Simulation summary

r2SCAN meta-GGA predicts that trigonal NaB3N (space group P-3m1) has a volume of 9.2 Å³/atom. r2SCAN meta-GGA gives half-Heusler TaFeSb (space group F-43m) a volume of 17.2 Å³/atom.